Calculated properties

## Zr2Si2TeSe (P4mm), under biaxial strain of -1% in the (110) plane
PBEsol results
lowest q = 0 optical phonon frequency ν_opt (minus sign if imaginary): 95.50 cm⁻¹

## ScRhPt2 (P4/mmm), +2% [100] uniaxial strain, lateral dimensions fixed
HSE06 results
remark: without LO-TO splitting
highest phonon wavenumber at q = 0 (without LO–TO splitting): 235 cm⁻¹